Simulation summary

Formula; Functional; Adsorption energy difference between the foot of the step and the terrace (step minus terrace, negative if the step is favored) [eV]
single Cu adatom at a B-type step on Cu(111); RPBE; -0.507